Simulation summary

compound, space group, case, theory, remark, result, lab value
SrMg₄Ag₂, "P4₂/mnm, #136", "(001) surface, 9.1 Å thin film", PET-MAD-S 1.6 (machine-learned potential), -, surface energy per unit area 0.8 J/m², -
KCuS, "P6₃/mmc, #194", "substitutional silver impurity at the potassium site, substituted fraction x = 1/8", r2SCAN+D3(BJ), -, energy of substitution 2.6 eV, -
Na₃SbCo₂O₆, "C2/m, #12", "(010) surface, 13.6 Å thin film", r2SCAN, -, magnetic moment 0.5 μ_B/atom, -
ordered In₀.₄Ga₀.₆N, "I4̄m2, #119", "neutral gallium self-interstitial, 50-atom simulation cell, with respect to the elemental phases", HSE06, doubtful: it includes the strain energy of another functional's geometry, energy of formation 6.0 eV, -
InAl4P2As3, Imm2, "Cd substituting for Al (site 1 of 4), 1 in 12", r2SCAN, -, lattice parameter a 4.002 Å; lattice parameter b 4.033 Å; unit-cell edge length c 28.76 Å; avg. dopant–NN distance (4 neighbors) 2.581 Å; ΔV/V (per-atom volumes) 1.337 %, -
SiC, P3m1, "Nb substituting for Si (site 3 of 5), 1 in 35", r2SCAN, -, computed largest gap near E_F 1.959 eV; computed HOMO-LUMO gap 0.000 eV, undoped SiC (6H): band gap 3.0 eV (approximate value)
ZrPdCuIn, "F4̄3m, #216", -, r2SCAN, -, cell volume per atom 17 Å³ per atom, -
ordered In₀.₇₅Ga₀.₂₅Se, "R3m, #160", "neutral selenium-site vacancy (site 3 of 4), supercell of 32 atoms", rVV10, -, average outward relaxation of the first-neighbor shell around the defect 0.273 Å; maximum host-atom displacement 0.690 Å, -
Ti2NbAl9, C2/m, -, r2SCAN, -, density of electronic states g(E) within roughly 0.4 eV on either side of the Fermi level 0.331 states/eV per atom, -
TiP₂S₆, "R3, #146", "isolated sheet, N = 2 layers", r2SCAN+D3(BJ), -, cleavage energy 0.3 J/m², -
Ti₂IrGe₂, "P4/mnc, #128", "neutral hydrogen interstitial defect, supercell of 40 atoms", r2SCAN, -, density of electronic states g(E) within roughly 0.4 eV on either side of the Fermi level 0.635 states/eV per atom, -
RuOsSe₄, "P2/m, #10", -, r2SCAN, -, computed largest gap near E_F 0.596 eV; computed HOMO-LUMO gap 0.596 eV, -
Zr₃Ga₇, "C2/m, #12", -, r2SCAN, -, lattice parameter a 15.38 Å; lattice parameter b 3.992 Å; unit-cell edge length c 5.776 Å; theoretical density 7.238 g cm⁻³; ⟨d_NN⟩ 2.778 Å; β (conventional cell) 99.68 degrees, -
Sr₃Al₂Sn₂, "Immm, #71", "(100) surface, 6.7 Å thin film", PBEsol, -, surface energy per unit area 0.9 J/m², -
V₆AlSn, "Pm3̄, #200", "substitutional indium impurity at the aluminum site, substituted fraction x = 1/4", HISS, -, density of electronic states g(E) within roughly 0.4 eV on either side of the Fermi level 0.659 states/eV per atom, -
NiAs-type aluminium arsenide, "P6₃/mmc, #194", -, rSCAN, doubtful, density of electronic states g(E) within roughly 0.4 eV on either side of the Fermi level 0.220 states/eV per atom, -